First-principles data

## cubic NiAlGe in F-43m, no. 216, (110) surface plane, thickness t = 9.9 Å
DFT-r2SCAN results
mean nearest-neighbor separation: 2.391 Å
film thickness measured between the outermost atomic centers: 7.900 Å
minimum interatomic distance: 2.361 Å

## orthorhombic calcium titanate in Pnma, no. 62, vanadium atom occupying a Ti lattice site, site fraction 1/8
DFT-r2SCAN results
net magnetic moment of the simulation cell (spin only): 1 μB
largest local magnetic moment (spin contribution): 0.797 μB

## cubic Hf3Zn3N in Fd-3m, no. 227, Sr atom occupying a Hf lattice site (Sr_Hf), site fraction 1/12
DFT-HSE06 results
substitution energy: 2.45 eV

## orthorhombic RbKAgP in Amm2, no. 38, Ca atom occupying a Rb lattice site (Ca_Rb), site fraction 1/8
HLE17 results
calculated widest gap in the density of states around EF: 1.738 eV
calculated energy gap between occupied and unoccupied states: 0.000 eV

## triclinic Re2S3Te in P-1, no. 2, Cl atom occupying a S lattice site (Cl_S) (site 2 of 3), site fraction 1/18
r²SCAN+D3(BJ) results
lattice parameter a: 6.487 Å
lattice parameter b: 6.632 Å
unit cell dimension c: 6.710 Å
mean dopant–neighbour distance over the 3 closest atoms: 2.546 Å
relative change in mean atomic volume: 0.166 %

## cubic magnesium hexafluorozirconate, Nb atom occupying a Zr lattice site (Nb_Zr), site fraction 1/4
PBEsol+SOC results
net magnetic moment of the simulation cell (spin only): 0.998 μB
largest local magnetic moment (spin contribution): 0.790 μB
maximum absolute local orbital moment: 0.694 μB

## La4Ag3Cu in P4/mmm
PET-OMAD-S (machine-learned potential) results
compression modulus: 57 GPa

## monoclinic PtPdS4 in C2/m, no. 12, Cl atom occupying a S lattice site (Cl_S) (next to 2 Pd and 1 Pt), site fraction 1/24
HISS results
calculated widest gap in the density of states around EF: 0.514 eV
calculated energy gap between occupied and unoccupied states: 0.324 eV
net magnetic moment of the simulation cell (spin only): 1 μB
largest local magnetic moment (spin contribution): 0.294 μB

## tetragonal MgHf2Ir3 in P4/mmm, no. 123, (110) surface plane, thickness t = 6.7 Å
DFT-HSE06 results
calculated band-gap energy: 0.00 eV

## tetragonal PbTe3 in P4/nmm, no. 129, Al atom occupying a Pb lattice site (Al_Pb), site fraction 1/8
r²SCAN-L results
DOS near EF (about ±0.4 eV): 0.481 states/eV per atom

## monoclinic Rb2KTlI4 in P2/m, no. 10, neutral I vacancy (V_I) (next to 1 K, 3 Rb and 2 Tl), 32-atom simulation cell
DFT-HSE06 results
calculated widest gap in the density of states around EF: 2.857 eV
calculated energy gap between occupied and unoccupied states: 0.833 eV
net magnetic moment of the simulation cell (spin only): 1 μB
largest local magnetic moment (spin contribution): 0.158 μB

## hexagonal Mo2CSi in P-6m2, no. 187, (11-20) surface plane, thickness t = 4.4 Å
DFT-r2SCAN results
workfunction: 4.20 eV

## orthorhombic Ag6Au2Al in Immm, no. 71
DFT-r2SCAN results
mean bond length at the Au site for 12-fold coordination: 2.904 Å

## hexagonal Hf2S (dihafnium sulfide) in P63/mmc, no. 194, Nb atom occupying a Hf lattice site (Nb_Hf), site fraction 1/16
vdW-DF-C09 results
DOS near EF (about ±0.4 eV): 0.537 states/eV per atom

## orthorhombic TaNb2Si6 in C222, no. 21
WC results
DOS near EF (about ±0.2 eV): 0.369 states/eV per atom

## InAl2P2Sb in P3m1, (11-20) surface, 6.1 Å film
HSE12 results
remark: doubtful: this k-mesh is coarse for a metal
IP: 5.47 eV